We ran r²SCAN+rVV10//rev-vdW-DF2 on the reaction Ru(EtCp)(dmpd)* → Ru(EtCp)* + dmpd* on Ru(10-15) precovered with 1.2 (EtCp) per nm² (1.69 nm² cell, dmpd: 2,4-dimethylpentadienyl) (remark: the same calculation in rev-vdW-DF2 missed its lab check on clean surfaces' barriers; the clean surface was searched harder than the layer) and found that its energy of the transition state less that on the clean surface, both relative to the gas is 0.31 eV.

We ran RPBE//rev-vdW-DF2 on the reaction (CH3)3CNH2* → CH3C(CH2)(CH3)NH2* + H* on Mo(110) precovered with 5.3 I per nm² (1.12 nm² cell) and found that its energy of the transition state less that on the clean surface, both relative to the gas is 1.51 eV.

When the reaction (CH3)2NNH2* → N(CH3)2* + NH2* on Ir(111) precovered with 3.1 acac per nm² (1.61 nm² cell, acac: acetylacetonate) is calculated with optB88-vdW//rev-vdW-DF2 (remark: the same calculation in rev-vdW-DF2 missed its lab check on clean surfaces' barriers; the layer has a lower arrangement that the search missed; the layer rearranges into a higher form than its reference, and a lower one may exist; the search may have missed a lower arrangement of the layer; it binds differently on the clean surface; the clean surface's cell may differ in width), the energy of the transition state less that on the clean surface, both relative to the gas is 1.52 eV.

When the decomposition of CH3CH(CH3)OH* to CH3CH(CH3)O* + H* over Rh(111) in the presence of coadsorbed cyclopentadienyl (Cp) at 1.9 nm⁻² (in-plane cell area 1.57 nm²) is calculated with RPBE//rev-vdW-DF2 (remark: the clean surface's cell may differ in width), the energy of the transition state less that on the clean surface, both relative to the gas is 0.14 eV.

When H transfer from adsorbed Ti(CH3)Cl3 to the surface, leaving adsorbed Ti(CH2)Cl3, on Si-terminated C54-TiSi2(111) already bearing 3.7 N(CH3)2 per square nanometer (in-plane cell area 1.36 nm²) is calculated with rev-vdW-DF2 (remark: this method missed its lab check on clean surfaces' barriers; the barrier may be far too high, as the path may not begin at the reactant's lowest pose; it binds differently on the clean surface), the energy of the transition state less that on the clean surface, both relative to the gas is 0.92 eV.

When the reaction Ni(cyclo[C(CHCH3)CHCHCHCH])* → Ni* + cyclo[C(CHCH3)CHCHCHCH]* on Ni-terminated δ-Ni2Si(100) (axes b < a < c) precovered with 15.3 Si per nm² (in-plane cell area 1.05 nm²) is calculated with optB88-vdW//rev-vdW-DF2 (remark: the same calculation in rev-vdW-DF2 missed its lab check on clean surfaces' barriers; the saddle has no imaginary mode on a rigid slab; DFT didn't follow the whole path; the saddle is mainly another motion than the bond's breaking; it binds differently on the clean surface), the energy of the transition state less that on the clean surface, both relative to the gas is 0.43 eV.

We ran rev-vdW-DF2 on the reaction Ni(CH2CHCH2)2* → Ni(CH2CHCH2)* + CH2CHCH2* on Ni/Si-terminated NiSi(111) precovered with 1.7 CH2CHCH2 per nm² (1.16 nm² cell) (remark: this method missed its lab check on clean surfaces' barriers; the layer rearranges into a higher form than its reference, and a lower one may exist; it binds differently on the clean surface) and found that its energy of the transition state less that on the clean surface, both relative to the gas is 0.62 eV.

When the reaction CO* → C* + O* on Al-terminated RuAl(100) precovered with 11.2 CO per nm² (in-plane cell area 1.07 nm²) is calculated with optB88-vdW//rev-vdW-DF2 (remark: the same calculation in rev-vdW-DF2 missed its lab check on clean surfaces' barriers; the surface itself rearranges; it binds differently on the clean surface), the energy of the transition state less that on the clean surface, both relative to the gas is 2.39 eV.